DFT results

| formula | case | method | remark | A_iso(C-13) at the site of maximum spin density, q = +1 [MHz] |
|---|---|---|---|---|
| interstitial C near the polar-face SiO2/4H-SiC interfaces, model 3 | 0.6 Å into the amorphous SiO2 from interface 2, the C face, (000-1), of 4H-SiC against SiO2, bonded to 1 C + 1 O at charge +2, bonded to 1 C + 1 H + 2 Si at charge -2 | HSE | one site in one model; the defect moves or rebonds away from this site; this method missed its lab check | 100.5 |